At the optB86b-vdW level, Ti$_{2}$TaNbC$_{4}$ (P2/m, #10) shows a density of states within about 0.2 eV of the Fermi level of 0.314 states/eV per atom.

According to PBEsol+U, Zr$_{2}$Ti$_{3}$VO$_{2}$ (Imm2, #44) has a density of states within about 0.2 eV of the Fermi level of 0.635 states/eV per atom.

At the GAM level, Li$_{3}$Ba$_{2}$SrP$_{3}$ (R32, #155) shows a mean electron mass of 0.16 electron masses.

According to DFT (r2SCAN), RePt2 (Cmcm) has a density of states within about 0.2 eV of the Fermi level of 0.618 states/eV per atom.